Simulation summary

When a defect pair of La-site Y and an O vacancy defect in A-type lanthanum oxide (charge -1, spin 1/2, on the O site with 6 La at a mean 2.73 Å, about C1 symmetry, nucleus: La with 7 O at 2.31 to 2.76 Å, 6.74 Å from the atom with the most spin) is calculated with r2SCAN on HSE06 geometries (remark: this charge is never the stable one; the defect's images may have set the spin's place; the isotropic part lacks core polarization), the ¹³⁹La isotropic hyperfine coupling constant is 16.6 MHz and the b(¹³⁹La) (A∥ = a_iso + 2b) is -0.34 MHz.